ScPd2Cu(100) surface (space group I4/mmm, no. 139), t_film = 6.0 Å; DFT-LDA; calculated band gap Eg 0.00 eV
Ga3Bi (space group P4mm, no. 99), Sb(Bi) defect, 1 in every 8 substituted; PET-OMat-S (machine-learned potential) (remark: doubtful: it relaxed to a cell whose proportions differ from the given one's by over 8%); substitutional energy -0.12 eV
Sn2S3Te (space group P1), Se substituting for Te (site 1 of 2), 1 in 4; HSE06+D3(BJ); substitutional energy -0.63 eV
ZrTaSeTe3 (space group P3m1, no. 156), neutral V(Te) defect (site 1 of 3), 24-atom simulation cell, with respect to the elemental phases; rVV10; defect formation enthalpy ΔHf 1.61 eV
FeCo2PtNi4 (space group Pmmm), neutral Ni-on-Co antisite, 32-atom cell; r2SCAN meta-GGA; DOS within ~0.4 eV of EF 0.757 states/eV per atom; spin polarization near the Fermi level -63.62 %; total magnetic moment per cell 39.5 Bohr magnetons; largest local magnetic moment (spin contribution) 3.075 Bohr magnetons
V8Au(100) surface (space group I4/mmm, no. 139), t_film = 17.7 Å; r2SCAN meta-GGA (remark: doubtful: a missing or small moment may come from starting with too little spin, or none); work function 3.92 eV
CaPb2Te3 (space group P-3m1), (10-10) surface, 11.8 Å film; DFT-LDA; valence band maximum below the vacuum level 5.11 eV
BaMnFeP2(100) surface (space group I-4m2, no. 119), t_film = 5.7 Å; HSE06 hybrid DFT; DOS within ~0.2 eV of EF 0.195 states/eV per atom; spin polarization near the Fermi level 45.41 %; largest local magnetic moment (spin contribution) 3.722 Bohr magnetons
Sn2HgS3(110) surface (space group I4/mmm, no. 139), t_film = 11.5 Å; SevenNet-l3i5 (machine-learned potential); surface energy 0.02 J/m2
Ti2V3Si4 (space group P21/c, no. 14); r2SCAN meta-GGA; formation enthalpy -0.76 eV per atom
rosiaite-type MnSb2O6(11-20) surface, t_film = 7.8 Å; r²SCAN+rVV10; largest local magnetic moment (spin contribution) 4.385 Bohr magnetons
Cu2ZrS3 (space group P21/m, no. 11), free-standing 2D crystal, thickness 1 layer; HSE06+D3; valence band maximum below the vacuum level 6.00 eV
Rh4InSn6 (space group I-42m); HSE06 hybrid DFT; DOS within ~0.4 eV of EF 0.301 states/eV per atom
CaPtAl (space group P-62m, no. 189); PET-OMat-S (machine-learned potential) (remark: without LO-TO splitting); maximum zone-center phonon frequency (no LO-TO splitting) 312 cm⁻¹
Ca2Cu4GeAs3 (space group P-4m2, no. 115), neutral As(Cu) defect (site 1 of 3), periodic cell with 30 atoms; r²SCAN+D3(BJ); DOS within ~0.4 eV of EF 0.213 states/eV per atom
CaY2Al9 (space group R-3m), Sr substituting for Y, 1 in 8; vdW-DF3-opt1; DOS within ~0.4 eV of EF 0.457 states/eV per atom
YTaN2O(010) surface (space group Pmc21, no. 26), t_film = 6.1 Å; HISS+SOC; E_vac − E_CBM 3.21 eV
HfTiS4 (space group C2/m, no. 12); r²SCAN+D3(BJ); formation enthalpy -1.72 eV per atom
KNa2CrO4 (space group I-42m); HSE06 hybrid DFT (remark: doubtful); calculated band gap Eg 2.14 eV
Cd5Zn3Se2Te6 (space group R3m), neutral Te vacancy (site 1 of 6), 48-atom cell, from the pure elements; r²SCAN+SOC (remark: doubtful: it includes the strain energy of another functional's geometry); defect formation enthalpy ΔHf 2.43 eV
Ca2BN2F (space group Pnma, no. 62), Si(B) defect, 1 in every 8 substituted; GGA-PBEsol; total magnetic moment per cell 1 Bohr magnetons; largest local magnetic moment (spin contribution) 0.139 Bohr magnetons
Ti2TaNi2Al5(101) surface (space group P4/mbm, no. 127), t_film = 7.1 Å; vdW-DF2 (remark: doubtful: it includes the strain energy of another functional's geometry); surface energy 1.71 J/m2
Rb2TcCl6 (space group Fm-3m, no. 225), neutral V(Tc) defect, periodic cell with 36 atoms; DFT-LDA; DOS within ~0.4 eV of EF 0.782 states/eV per atom
CaO; EV93; calculated band gap Eg 4.04 eV; vs experiment: band gap 7.0 eV (NaCl type, approximate value)